Computed values

[DFT (r2SCAN)] amorphous GaZnO_x (Ga/Zn = 2/1), O atom (bonded to 2 Ga; to 2 Ga and 1 Zn without the defect; 2.49 Å from the defect) at an O vacancy holding two H (charge +2; as one H on metal and a hydroxyl; the missing O was bonded to 3 Ga; nearest metals Ga at 1.6 Å, Ga at 2.0 Å, Ga at 2.7 Å, Ga at 3.4 Å and Ga at 3.4 Å) (remark: such values missed their lab check; a learned potential made the glass; includes a lasting rearrangement of the glass): ¹⁷O quadrupole coupling constant (C_Q) = -6.04 MHz, electric field gradient asymmetry parameter = 0.25